crystal, case, method, remark, lattice thermal conductivity at 200 K [W/(m K)], lattice thermal conductivity at 400 K [W/(m K)], lattice thermal conductivity at 600 K [W/(m K)]
β-SiC, "Mo incorporated on the Si sublattice, neutral, 2 unpaired electrons, 1e20 defects/cm³", HSE06 (partly with r²SCAN force constants) + T-matrix and Boltzmann transport, "the same calculation in r2SCAN missed its lab check; leaves out scattering by the defect's spin or reorientation; may not be converged in the phonon mesh; from a small supercell, whose images affect the defect strongly", 298, 180, 130